We ran SevenNet-0 (machine-learned potential) on substitutional Si on the C site in Zr3CN2 in #2 (1 of 4 replaced) and found that its substitution energy is 3.01 eV.